Calculated properties

the reaction BH3* → BH2* + H* on Mo(110) precovered with 23.2 B per nm² (1.12 nm² cell) was studied in harmonic transition-state theory on optB88-vdW//rev-vdW-DF2 (remark: the same calculation in rev-vdW-DF2 missed its lab check on clean surfaces' barriers), where its log10 of the forward rate constant in s⁻¹ (200 °C) equals 12.5, its log10 of the forward rate constant in s⁻¹ (300 °C) equals 12.6, its log10 of the forward rate constant in s⁻¹ (400 °C) equals 12.7 and its log10 of the reaction probability per collision from the gas (300 °C) equals 0.0. H loss from cyclo[C(CH2CH3)CH2CH2CHCHCH]* to the surface, giving cyclo[C(CH2CH3)CH2CHCHCHCH]* + H*, on Ru(10-11) was studied in harmonic transition-state theory on RPBE//rev-vdW-DF2, where its log10 of the forward rate constant in s⁻¹ (200 °C) equals 12.1, its log10 of the forward rate constant in s⁻¹ (300 °C) equals 12.3, its log10 of the forward rate constant in s⁻¹ (400 °C) equals 12.4, its log10 of the backward rate constant in s⁻¹ (300 °C, per site at unit coverages) equals 8.4 and its log10 of the reaction probability per collision from the gas (300 °C) equals 0.0.